{"formula": "tetragonal Ag8Ti", "sg": "No. 139", "xc": "DFT (LDA)", "DOS near EF (about ±0.2 eV) [states/eV per atom]": 0.713, "DOS spin polarization near EF [%]": 10.39, "largest single-site spin moment (m_max) [μ_B]": 0.608}
{"formula": "monoclinic Co4AsP3Se4", "sg": "No. 8", "xc": "PBEsol+DMFT", "calculated band-gap energy [eV]": 0.00}
{"formula": "Ti3GaN2", "sg": "P63/mmc", "case": "at 5 GPa", "xc": "DFT-r2SCAN", "a [Å]": 2.973, "cell parameter along the c axis [Å]": 17.98, "volumetric mass density [g/cm^3]": 5.823, "mean nearest-neighbour (NN) spacing [Å]": 2.178, "shortest bond length from Ga to its first coordination sphere [Å]": 2.735, "maximum distance from Ga to its first-shell neighbors [Å]": 2.973}
{"formula": "orthorhombic Cu3Pt2Co", "sg": "No. 47", "xc": "OFR2", "calculated band-gap energy [eV]": 0.00}
{"formula": "monoclinic Si2H2Cl4", "sg": "No. 14", "xc": "r2SCAN+D3(BJ)", "remark": "without LO-TO splitting", "maximum zone-center phonon frequency (no LO-TO splitting) [cm⁻¹]": 2280}
{"formula": "monoclinic In2HgCu2Se5", "sg": "No. 8", "xc": "r2SCAN+D3(BJ)-ATM", "remark": "doubtful: it includes the strain energy of another functional's geometry", "formation energy per atom [eV per atom]": -0.48}
{"formula": "orthorhombic Mo3CAs", "sg": "No. 63", "case": "+0.5% biaxial strain in the (001) plane", "xc": "r2SCAN+SOC", "DOS near EF (about ±0.2 eV) [states/eV per atom]": 0.724, "strain energy [meV/atom]": 0.714, "mean in-plane stress σ∥ (positive = tensile) [GPa]": 1.622}
{"formula": "RbGeCl3", "sg": "R-3", "xc": "DFT-PBEsol", "mh* (harmonic average over directions) [m0]": 5.497}